Within HSE06@PBE, In3P2As (P3m1) is found to have a theoretical band gap of 1.1 eV.

Within EAM (force field), Mo6W (C2/m) is found to have a volume of 16 Å³/atom.

MoSeTe (P-3m1) was studied in r2SCAN+D3(BJ), where its hole mass (harmonic mean over directions) equals 1.137 m_e.

A 2D form of CdI2-type HfS2 (4-layer) was studied in MACE-MPA-0+D3(BJ) (machine-learned potential), where its cleavage energy equals 0.4 J/m2.

The (100) facet of monoclinic CoGe (film 5.7 angstroms in thickness) was studied in r2SCAN meta-GGA (remark: doubtful: it includes the strain energy of another functional's geometry), where its surface energy equals 1.9 J/m2.

β-Sn (I41/amd) was studied in WC, where its density of states within about 0.2 eV of the Fermi level equals 0.505 states/eV per atom and its mean Fermi velocity equals 12.36 10⁵ m/s.

S-site Bi (Bi_S) (site 2 of 4) in MoSTe (P3m1) (doped with 8.33% bismuth) was studied in rev-vdW-DF2, where its density of states within about 0.4 eV of the Fermi level equals 0.243 states/eV per atom.

A neutral P monovacancy (V_P) in F3PY2 (Cmmm) (24-atom simulation cell) was studied in r2SCAN meta-GGA, where its mean outward shift of the defect site's first shell of neighbours equals 0.056 Å and its largest shift of a host atom equals 0.200 Å.